According to DFT-r2SCAN, YRu4Sn6 in I-42m has an interband ε2 at 0.5 eV of 24, an interband ε2 at 0.75 eV of 11, an interband ε2 at 1 eV of 14, an interband ε2 at 1.25 eV of 19, an interband ε2 at 1.5 eV of 18 and an interband ε2 at 2 eV of 14. At the DFT-r2SCAN level, orthorhombic Ag2ScF6 in Pnnm, orthorhombic shows an Ag 4d electron count per atom (filled states) of 9.6, a centroid of the occupied Ag 4d PDOS (EF = 0) of -1.82 eV, a Sc 3d electron count per atom (filled states) of 1.0, a centroid of the occupied Sc 3d PDOS (EF = 0) of -4.50 eV, a F 2p electron count per atom (filled states) of 5.6 and a centroid of the occupied F 2p PDOS (EF = 0) of -3.88 eV. At the r2SCAN+rVV10 shifted to the HSE06 gap level, NbOF3 in P42/mnm shows a refractive index at 589 nm (E ⊥ c) of 1.72 and a RI at 589 nm (along c) of 2.21. According to DFT-r2SCAN, the 119Sn Mössbauer spectrum of ZnIn2Sn in P4/mmm has a δ(Sn) relative to CaSnO3 or SnO2 of 2.74 mm/s, a Sn quadrupole splitting of -0.43 mm/s, an electric field gradient (EFG) Vzz at tin nuclei of 5.13 ×10²¹ V/m² and an asymmetry parameter of the electric field gradient at Sn of 0.00.